Simulation summary

Task: estimate the HSE06 ΔSCF on r2SCAN geometries result for a Zn atom (with a share of the trapped electrons; neighbours O at 1.95 and 2.09 Å; nearest metal Ga at 2.49 Å; 1.45 Å from the defect) at an O vacancy (charge 0; the missing O was bonded to 1 Ga and 2 Zn; nearest metals Zn at 1.4 Å, Ga at 1.5 Å, Zn at 2.2 Å, Ga at 3.2 Å and Ga at 3.5 Å) in a-GaZnO (Ga:Zn = 1:2) (remark: not checked against measurements; a learned potential made the glass).
Answer: zinc 2p core-level binding energy minus its mean value in the film without defects 0.36 eV

Task: estimate the rev-vdW-DF2 result for the decomposition of surface-bound RuO4 to surface-bound RuO3 and O on Ru(0001) with 5.9 coadsorbed CO per nm² (simulation cell of 1.02 nm² in the surface plane) (remark: this method missed its lab check on clean surfaces' barriers).
Answer: transition-state energy relative to the gas-phase reactant -4.02 eV

Task: estimate the scalar-relativistic MP2 result for a free pair of neutral beryllium and lead atoms (ΔE = E_pair − ΣE_atom, lowest electronic state identified) (remark: not checked against measurements).
Answer: interaction energy at a separation of 0.7 Å 204.8 eV

Task: estimate the ωB97X-D3(BJ) result for gaseous YMe⁺ (doublet, cation of: methylyttrium).
Answer: zero-point energy EZP 0.894 eV, lowest vibrational frequency in the harmonic approximation 342 cm^-1 and highest vibrational frequency in the harmonic approximation 3101 cm^-1

Task: estimate the transition-state theory on r2SCAN+rVV10 result for (cyclopentadienyl)tris(dimethylamido)hafnium adsorbed on a full inhibitor layer of iodoethane (bound by EtI → C2H5* + I*; 1.7 per nm²), less one molecule per cell, on amorphous HfO2 with 6.7 OH per nm² (1.19 nm² cell) (remark: not checked against measurements; one patch of a glass that a learned potential made; with estimated vibrations).
Answer: Arrhenius activation energy of molecular desorption at 250 °C 1.24 eV, log10(ν_des / s⁻¹) for desorption of the intact molecule at 250 °C 19.1, 150 °C rate constant for desorption as the intact molecule, as log10(k/s⁻¹) 4.3, 250 °C rate constant for desorption as the intact molecule, as log10(k/s⁻¹) 7.1 and 350 °C rate constant for desorption as the intact molecule, as log10(k/s⁻¹) 9.0

Q: What does r2SCAN+rVV10 give for antipolar orthorhombic (Pbca) HfO2 with La on 6.25% of the cation sites and compensating vacancies on 1.56% of the O sites, with the dopants filling adjacent cation planes in turn, normal to the polar phase's c axis (Hf30La2O63 periodic cell, no epitaxial constraint, relaxed lattice) (remark: not checked against measurements)?
A: The shortest pseudocubic lattice parameter is 5.026 Å, the intermediate edge length of the pseudocubic cell is 5.084 Å and the longest pseudocubic lattice parameter is 5.242 Å.

Q: What does LAK on r2SCAN geometries give for a Ga atom (neighbours O at 1.75, 1.76 and 1.77 Å; nearest metal Zn at 3.01 Å; 2.41 Å from the defect) at an O vacancy (charge +2; the missing O was bonded to 2 Ga and 2 Zn; nearest metals Zn at 2.4 Å, Ga at 2.4 Å, Zn at 2.5 Å, Ga at 3.0 Å and Zn at 3.1 Å) in amorphous oxide with a metal composition of In:Ga:Zn = 1:3:6 (remark: such values missed their lab check; a learned potential made the glass)?
A: The C_Q(⁷¹Ga) is 66.3 MHz and the ηQ is 0.08.

Q: What does r²SCAN give for an In atom (neighbours O at 2.03, 2.15, 2.16, 2.16, 2.38 and 2.55 Å; nearest metal Zn at 3.00 Å; 2.77 Å from the defect) at interstitial H (charge +1; as a hydroxyl; nearest metals In at 2.6 Å, In at 2.6 Å, In at 2.8 Å, In at 2.9 Å and In at 3.1 Å) in amorphous oxide with a metal composition of In:Ga:Zn = 3:1:1 (remark: not checked against measurements; a learned potential made the glass; without the cell's charged background, about 0.2 eV higher per unit of positive charge; with the core hole its sign may differ)?
A: The In 1s binding energy shift in the initial-state approximation, relative to the In mean in the pristine film is 0.11 eV and the ΔEB(In 1s, initial state) with respect to the same site in the defect-free cell is 0.32 eV.

Task: estimate the LAK on r2SCAN geometries result for an In atom (bonded to 5 O at 2.02 to 2.49 Å) in non-crystalline In2O3 (non-defective cell, melt-quench realization 1) (remark: such values missed their lab check, which had only other elements; a learned potential made the glass).
Answer: indium-115 quadrupolar coupling C_Q -231 MHz

Q: What does r2SCAN-D4//ωB97X-D3(BJ) give for the gas-phase dissociative ionization e⁻ + SiH2MeCl → SiH2Me + Cl⁺ + 2 e⁻ (remark: not checked against measurements)?
A: The thermodynamic threshold (T = 0 K) is 17.72 eV.

Task: estimate the RPBE//r2SCAN+rVV10 result for the reaction Si2H6(g) → Si2H5* + H* (dissociative adsorption) at the two atoms of one dimer (bare Si and bare Si) on Cl-terminated Si(001)-(2×1) except at the reaction site (2.36 nm² slab cell) (remark: r2SCAN+rVV10 missed its lab check on barriers).
Answer: energy barrier measured from the adsorbed state 0.34 eV, transition-state energy relative to the separated reactants 0.33 eV and ΔE‡_rev 1.88 eV

Q: What does DLPNO-CCSD(T)/CBS//B3LYP-D4 plus ωB97M-V/SMD solvation give for the aq. reaction producing GeF3Cl + Ge(OH)4 from HCl + Ge(OH)3(OGeF3) (pure water as a continuum only, non-dissociated solutes at 1 mol/L) (remark: checked against only a few measurements)?
A: The ΔG at 25 °C is -19.0 kJ/mol.

Task: estimate the rev-vdW-DF2//r2SCAN+rVV10 result for the reaction O-AlMe2* → O-Al(CH2)* + CH4 (hydrogen transfer between ligands; following O-H* + AlMe3 → O-AlMe2* + CH4; the grafted Al is bonded to one O and one OH of the surface) on hydroxylated α-Al2O3(0001) with 15.3 bridging OH/nm² (1.37 nm² slab cell) (remark: not checked against measurements; a lower path may exist).
Answer: activation energy 2.80 eV and reverse barrier height with respect to the products in their adsorbed state 1.09 eV

Task: estimate the HISS + one-dimensional multiphonon theory with HSE06 coupling result for an yttrium substitutional on silicon in β-silicon nitride (space group #176) (net magnetization 1 μB (q = 0), 0 μB (q = -1)) (remark: from an extrapolated curve; near or past the s-wave limit, so it only shows fast capture; such values missed their lab check badly, and real capture can be far faster).
Answer: σp (direct multiphonon, 300 K, q = -1) 8e-14 cm²

Task: estimate the r2SCAN+rVV10 result for AlMe2Cl adsorbed on Si0.5Ge0.5(100)-(2×1), with one H on each dimer atom (coverage 0.82 per nm², intact) (remark: not checked against measurements; one random arrangement of the alloy; counts from the monomer, though the vapour can be largely dimers).
Answer: adsorption energy, defined as E(adsorbate/surface) − E(surface) − E(free adsorbate) -0.65 eV

Q: What does LDA give for Sb-substituted wurtzite AlN (4.17% cation-site substitution) (fully relaxed, single Al46Sb2N48 SQS) (remark: the same calculation in r2SCAN+rVV10 missed its lab check)?
A: The electromechanical coupling factor kt² is 3.6 %.